First-principles data

compound & space group & functional & density [g cm⁻³] & energy above the lowest-energy combination of other phases [meV per atom] & cohesive energy per atom [eV atom⁻¹] \\
\hline
KCo2Se3 & P21/m & DFT (r2SCAN) & 4.95 & 49 & 3.56 \\